| crystal | functional | remark | result | measured |
|---|---|---|---|---|
| CuScS2 (11-20) grown on BaCeO3 (010) | r²SCAN+rVV10 | - | interfacial work of separation 1.44 J m⁻²; shortest interatomic distance across the interface 1.98 angstrom; interface dipole 2.98 eV | - |
| hexagonal MoTe2 (0001) grown on AlF3 (0001) | r²SCAN+rVV10 | - | interfacial work of separation 0.17 J m⁻²; shortest interatomic distance across the interface 3.15 angstrom; interface dipole -0.14 eV | - |
| Ti5Si3 (10-10) grown on GdSb (100) | r²SCAN+rVV10 | - | interfacial work of separation 2.30 J m⁻²; shortest interatomic distance across the interface 2.66 angstrom; Φ(Ti5Si3) − Φ(GdSb) -0.41 eV | - |
| MgRh2O4 (110) grown on BeSe (110) | r²SCAN+rVV10 | - | interfacial work of separation 1.98 J m⁻²; shortest interatomic distance across the interface 1.49 angstrom; interface dipole -0.72 eV | - |
| Ni (001) bonded to C (001) (diamond structure) | r²SCAN+rVV10 | this method failed its lab check | interfacial work of separation 3.85 J m⁻²; adhesion energy Wad (capped at twice the metal's surface energy) 3.85 J m⁻²; contact angle θ 71 degrees | Ni on C (graphite): work of adhesion 2.63 J/m² (1823 K, liquid metal, contact angle) |
| Cd (0001) bonded to LiYF4 (112) (scheelite type) | r²SCAN+rVV10 | this method failed a lab check: a work of adhesion's change between two substrates | interfacial work of separation 0.31 J m⁻²; adhesion energy Wad (capped at twice the metal's surface energy) 0.31 J m⁻²; contact angle θ 109 degrees | - |
| Ga (010) bonded to NbSi2 (11−21) (C40 type) | r²SCAN+rVV10 | - | interfacial work of separation 2.18 J m⁻²; adhesion energy Wad (capped at twice the metal's surface energy) 2.18 J m⁻²; contact angle θ 49 degrees; interface distance d_int 1.85 angstrom | - |
| MgS (100) grown on BiInO3 (110) | r²SCAN+rVV10 | - | interfacial work of separation 0.77 J m⁻²; shortest interatomic distance across the interface 1.97 angstrom; interface dipole 0.37 eV | - |
| TbAsO4 (100) grown on hexagonal CdSe (10-10) | r²SCAN+rVV10 | - | interfacial work of separation 0.37 J m⁻²; shortest interatomic distance across the interface 2.37 angstrom; interface dipole -0.76 eV | - |
| Bi(0001) on Si2N2O(110) (sinoite structure) | r²SCAN+rVV10 | this method failed its lab check | interfacial work of separation 0.55 J m⁻²; adhesion energy Wad (capped at twice the metal's surface energy) 0.55 J m⁻²; contact angle θ 39 degrees | - |
| InP (110) grown on ZnSnAs2 (110) | r²SCAN+rVV10 | - | interfacial work of separation 1.63 J m⁻²; shortest interatomic distance across the interface 2.33 angstrom; interface dipole -0.05 eV | - |
| BaCu4S3 (010) grown on RbLuO2 (10-14) | r²SCAN+rVV10 | - | interfacial work of separation 0.75 J m⁻²; shortest interatomic distance across the interface 2.47 angstrom; interface dipole 0.30 eV | - |